{"formula": "BaSrLaRuO₆", "sg": "R3, No. 146", "xc": "MACE-MPA-0 (machine-learned potential)", "remark": "not the ground state", "cell volume per atom [Å^3/atom]": 15.7}
{"formula": "LiAgGa2Se4", "sg": "I-4", "xc": "DFT-PBEsol", "E_form [eV/atom]": -0.65}
{"formula": "Mo₂CrS₂Se₄", "sg": "P3m1, No. 156", "xc": "LDA+U", "remark": "not the ground state; doubtful; without LO-TO splitting", "top zone-centre optical mode [1/cm]": 472}
{"formula": "wurtzite BeS", "sg": "P6₃mc, No. 186", "case": "under biaxial strain of +2% in the (0001) plane, other dimensions fixed", "xc": "HSE06+BSE", "BSE refractive index at 589 nm": 2.478}
{"formula": "K₂Li₂SeTe", "sg": "P4mm, No. 99", "case": "[110] axis strained by +2.4%, remaining dimensions unchanged", "xc": "PET-OMat-S (machine-learned potential)", "wavenumber of the lowest-lying optical phonon at the Brillouin zone centre (negative if imaginary) [1/cm]": 76.43}
{"formula": "B₄AlP₃As₂", "sg": "R3m, No. 160", "xc": "PET-MAD-S 1.6 (machine-learned potential)", "bulk modulus B_0 [GPa]": 122}
{"formula": "CaSeO₄", "sg": "Pmn2₁, No. 31", "xc": "hybrid DFT (HSE06)", "calculated direct band gap [eV]": 6.324, "directional harmonic mean hole mass ⟨1/m_h*⟩⁻¹ [m_e]": 2.511}
{"formula": "AgCuGa₂Te₃S", "sg": "Cm, No. 8", "case": "+3% (001) biaxial strain", "xc": "DFT-PBEsol", "cell volume per atom [Å^3/atom]": 26.3}